| crystal | case | functional | remark | core-level O 1s binding-energy shift (relative to the mean line inside the amorphous Al2O3) [eV] |
|---|---|---|---|---|
| orthorhombic HfO2(100) on amorphous Al2O3 | O atom (bonded to 3 Al at 1.79 to 1.96 Å; 4.6 Å into the amorphous Al2O3 from the interface) in a stack | r2SCAN ΔSCF on HSE06 geometries | atoms' shifts narrowly missed their lab check; one small model of the interface | -0.14 |